Calculated properties

compound	case	theory	shortest bond length between an N atom of the adsorbate and an Zr atom of the surface [angstrom]	largest Δr(N–O) upon adsorption [angstrom]
NO-adsorbed hydroxylated m-ZrO2 (-111) surface, 4.5 bridging OH groups/nm²	coverage 0.75 per nm², intact	r²SCAN+rVV10	2.52	-0.002